DFT results

Calculations on F2 N4 Nb1 Sr5 (Amm2, No. 38) with r2SCAN shifted to the HSE06 gap yield an a-axis refractive index at 589 nm of 1.58, a nb(589 nm) of 2.08 and an index of refraction for c-polarized light (589 nm) of 2.24. Calculations on a V_O center in Ba3 Nb2 O9 Zn1 (P-3m1, No. 164) (site 6i at 0.17 0.83 0.68) with r2SCAN with HSE06 band edges (remark: further charges may be stable) yield a (2+/1+) thermodynamic transition level below the conduction band edge of 0.61 eV. With r2SCAN meta-GGA, we obtain for Ir1 La1 P1 (I4_1md, No. 109) a one-dimensional r.m.s. amplitude of vibration of lanthanum atoms at 0 K of 0.036 Å, a one-dimensional r.m.s. amplitude of vibration of iridium atoms at 0 K of 0.033 Å and a one-dimensional r.m.s. amplitude of vibration of phosphorus atoms at 0 K of 0.049 Å. Calculations on a Cl_O center in Ba3 O9 W2 (R-3c, No. 167) (site 18e at 0.85 0 0.25, in the growth that favours it most) with r2SCAN with HSE06 band edges (remark: further charges may be stable) yield a formation energy at the VBM for charge state +1 of -1.40 eV and a formation energy at the VBM for charge state 0 of 2.54 eV.